Crystal	Symmetry	Case	Functional	Result
Mn5ZnGa4	P4/mmm	-	r2SCAN+DMFT at 600 K with a fixed double counting	percentage of magnetic-ion-derived states at the poorer edge of the DMFT gap Eg, reported as 0 if Eg is zero or set by a wide band 0.00 %; mean long-time local moment on manganese in dynamical mean-field theory 2.90 μ_B
Cs2S3	Cmc21	-	r2SCAN	modulus of rigidity (G) 6 GPa; Young modulus 16 GPa
ordered Mg0.25Cd0.75S	P-43m	-	HSE06	calculated minimum vertical gap between the valence and conduction bands 2.70 eV; calculated band gap including spin-orbit coupling 2.67 eV
SiAsSe3	R-3	-	r2SCAN+rVV10	modulus of rigidity (G) 10 GPa; Young modulus 26 GPa
C2H6TeSBr4	P-1	-	r2SCAN+rVV10	D_calc 3.30 g/cm³; signed distance to the hull of all other phases (positive above) 2 meV per atom; cohesive energy of the solid 3.20 eV/atom
NiGeO2	P21	-	r2SCAN+U	D_calc 4.55 g/cm³; signed distance to the hull of all other phases (positive above) 328 meV per atom
Mn23C6	Fm-3m	(111) surface	r2SCAN	work function φ 4.07 eV
KSbTeO6	Imma	element: K, temperature: 1000, vacancies: 4	PET-MAD, by classical dynamics	log₁₀ of the potassium self-diffusion coefficient (or its upper limit) from molecular dynamics with a universal machine-learning potential at 1000 K with 4% of K sites vacant -7.39 cm²/s; base-10 logarithm of the potassium ion conductivity (or its upper limit) at 1000 K with 4% vacancies on the potassium sublattice from molecular dynamics using a universal machine-learning potential -3.12 S/cm; Ea for K diffusion (4% K-site vacancies, uMLIP-MD) 0.40 eV
BiS2	C2/m	-	HSE06, on rev-vdW-DF2's cells	ΔEg (HSE06) at 1% in-plane tensile strain 32 meV
NaN3	R-3m	-	r2SCAN	magnetization M 0.00 μB/atom
beta-K2Te2	P63/mmc	-	r2SCAN+rVV10	calculated Eg 0.94 eV
Sc4Cr2O9	P-3c1	-	r2SCAN+U	calculated minimum vertical gap between the valence and conduction bands 3.36 eV